Calculated properties

CSi₇ [P3m1, no. 156], (112̄0) slab, 3.6 Å film
functional: DFT (PBEsol)
E_vac − E_CBM: 4.44 eV

MgZnBr4 [P2/m], sheet, 1 layer
functional: HSE06+D3(BJ)
E_vac − E_CBM: 3.14 eV

La2IrAgSb2 [R3m], (11-20) surface, 7.1 Å film
functional: DFT (PBE)
E_vac − E_CBM: 3.23 eV

brookite titanium(IV) oxide [Pbca, no. 61], (010) slab, 4.6 Å film
functional: DFT (PBEsol)
E_vac − E_CBM: 4.70 eV
experiment: TiO2 (phase not stated): electron affinity 4.2 eV (approximate, solar cell photoanode)

GeTe, (11-20) film, about 8 Å thick, with Pb for the outermost Ge
functional: hybrid DFT (HSE06)
E_vac − E_CBM: 3.48 eV

In2SeS [P63mc], sheet, 2 layers
functional: PBE+D3
remark: doubtful
E_vac − E_CBM: 4.51 eV

β-tritin tetranitride, (0001) slab, 5.2 Å film
functional: RPBE
E_vac − E_CBM: 5.20 eV

Cd2SSe [R-3m], (11-20) surface, 7.8 Å film
functional: DFT (PBEsol)
E_vac − E_CBM: 4.99 eV

Cd₃SeTe₂ [P3m1, no. 156], (112̄0) slab, 6.9 Å film
functional: revPBE+D3
E_vac − E_CBM: 3.75 eV

zinc monoxide, (10-10) film, about 14 Å thick, with Mg for the outermost Zn
functional: DFT (PBE)
E_vac − E_CBM: 3.95 eV

Al₂SeS [R3m, no. 160], sheet, 2 layers
functional: PBEsol+D3
remark: doubtful
E_vac − E_CBM: 4.56 eV

InGaAlAs3, (10-10) film, about 7 Å thick (on the ordered crystal's own axes), with Sb for the outermost As
functional: PBEsol+D3(BJ)
E_vac − E_CBM: 3.92 eV

wurtzite boron monophosphide, (101̄0) slab, 13.8 Å film
functional: PBE+D3(BJ)
E_vac − E_CBM: 4.46 eV

SnSi₂ [P3̄m1, no. 164], (112̄0) slab, 4.1 Å film, hydrogen-capped
functional: hybrid DFT (HSE06)
E_vac − E_CBM: 2.84 eV

Mg₃Br₄Cl₂, sheet
functional: hybrid DFT (HSE06)
E_vac − E_CBM: 1.94 eV

rock-salt CsCl [Fm-3m], (001) surface, 6.9 Å film
functional: DFT (PBE)
E_vac − E_CBM: 1.07 eV